[GW (G0W0@r2SCAN)] Ag2ZnSiO4 (I-4): VBM quasiparticle weight Z = 0.76, Z(CBM) = 0.82